With r2SCAN+rVV10, we obtain for LiIn2Al3S8 [R3m] a net spin moment of 0.00 Bohr magnetons per atom.
Calculations on NbNOF6 [P-1] with r2SCANh yield a net spin moment of 0.00 Bohr magnetons per atom.
With r2SCAN, we obtain for K2C6F [P-3m1] a net spin moment of 0.00 Bohr magnetons per atom.
Calculations on zinc-blende CdSe [F-43m] with r2SCAN+rVV10 yield a net spin moment of 0.00 Bohr magnetons per atom.
With HSE06, we obtain for Li3Nb3MoRu4Ge4 [R3m] a net spin moment of 0.00 Bohr magnetons per atom.
With r2SCAN, we obtain for the titanium beryllium silicide Ti3Be7Si2 [R3m] a net spin moment of 0.00 Bohr magnetons per atom.
With r2SCAN, we obtain for Ca2Cu9Au [Pmm2] a net spin moment of 0.00 Bohr magnetons per atom.
With HSEsol, we obtain for Li2Zr3Pt2AuIn3 [I-4m2] a net spin moment of 0.00 Bohr magnetons per atom.
With r2SCAN+rVV10, we obtain for the yttrium germanide YGe3 [Cmcm] a net spin moment of 0.00 Bohr magnetons per atom.
Calculations on rhombohedral GeSb2Te4 with rev-vdW-DF2 yield a net spin moment of 0.00 Bohr magnetons per atom.
Calculations on the silver aluminum telluride Ag3AlTe3 [P21] with r2SCAN+rVV10 yield a net spin moment of 0.00 Bohr magnetons per atom.
With r2SCAN+U, we obtain for the chromium oxide CrO2 [P-31m] a net spin moment of 0.67 Bohr magnetons per atom. Experimentally, CrO2 (rutile, P42/mnm) has a saturation moment per atom of 0.667 μB.
Calculations on HgGa2SiAs4 [I-42m] with HSE06 yield a net spin moment of 0.00 Bohr magnetons per atom.
Calculations on the copper aluminum telluride CuAlTe2 [Pmc21] with r2SCAN+rVV10 yield a net spin moment of 0.00 Bohr magnetons per atom.
Calculations on the silver bismuth tin selenide AgBiSnSe3 [P3m1] with r2SCAN+rVV10 yield a net spin moment of 0.00 Bohr magnetons per atom.
Calculations on LiAl2PS2 [Pnnm] with r2SCAN yield a net spin moment of 0.00 Bohr magnetons per atom.
Calculations on the barium aluminum oxide Ba8Al16O31 [P312] with r2SCAN yield a net spin moment of 0.00 Bohr magnetons per atom.
With r2SCAN+rVV10, we obtain for the cesium sodium molybdenum oxide Cs3NaMo2O8 [P-3m1] a net spin moment of 0.00 Bohr magnetons per atom.
With r2SCAN, we obtain for BaSiAt [I-4] a net spin moment of 0.00 Bohr magnetons per atom.
Calculations on the indium titanium sulfide InTiS2 [P63/mmc] with r2SCAN yield a net spin moment of 0.00 Bohr magnetons per atom.
Calculations on the In-Bi compound In4Bi3 [I-43d] with r2SCAN yield a net spin moment of 0.00 Bohr magnetons per atom.
With HSE06, we obtain for the lead bismuth copper telluride PbBiCuTe3 [Pnma] a net spin moment of 0.00 Bohr magnetons per atom.
Calculations on Sc2B2N [R-3m] with r2SCAN yield a net spin moment of 0.00 Bohr magnetons per atom.
With r2SCAN, we obtain for the cesium potassium rhenium nitride Cs3KRe2N6 [Cmc21] a net spin moment of 0.00 Bohr magnetons per atom.